DFT results

BN, Br migration by the interstitial mechanism, hexagonal, charge -1
functional: RPA+ on HSE06's orbitals
remark: this method missed its lab check
E_mig (within the (0 0 1) plane): 0.18 eV

rhombohedral yttrium oxide fluoride, Mn_i diffusion, q=+2, unpaired electrons: 5
functional: r²SCAN
remark: In r2SCAN the search met a form with two or more host atoms on other elements' sites, 2.6 eV under the path's top
E_mig within the (0 0 1) plane: 3.10 eV
upper bound for the barrier height of long-range 3-D migration: 3.28 eV

zinc-blende ZnSe, Si_i diffusion, q=+2
functional: HSE06
remark: this method missed its lab check
Em (3D): 0.70 eV

zinc-blende gallium monoarsenide, Ni_i diffusion, q=0
functional: RPA+ on HSE06's orbitals
Em (3D): 0.43 eV

Al2O3 (R-3c), Ni migration by the interstitial mechanism, corundum, charge +2, unpaired electrons: 2
functional: HSE06
remark: By the program's test, r2SCAN's top is a crossing of two electronic states, and not a smooth saddle
Em (3D): 3.23 eV

rock-salt potassium hydride, potassium diffusion via vacancies, q=-1
functional: r²SCAN
migration barrier for a nearest-neighbor hop of 4.00 Å: 0.46 eV

ordered crystalline indium gallium zinc oxide, As_i diffusion, q=+3
functional: HSE06
migration barrier along [0 1 0]: 1.45 eV

hexagonal lanthanum sesquioxide, Co_i diffusion, q=0, unpaired electrons: 1
functional: HSE06
E_mig within the (0 0 1) plane: 0.70 eV